First-principles data

Gd3ErTi4O14 (R-3m) by DFT (r2SCAN) (remark: 4f moments left out; the magnetic order is undecided) => largest atomic moment 6.82 μB, magnetisation 0.31 T, lead of parallel spins over the best other order -2 meV per magnetic atom